First-principles data

[r2SCAN meta-GGA] TaWMo2Si8 in Pmmm, +1.5% biaxial strain in the (100) plane: first-shell Si bond distance (max.) = 2.710 Å, εzz (z normal to the (100) plane) = -1.018 %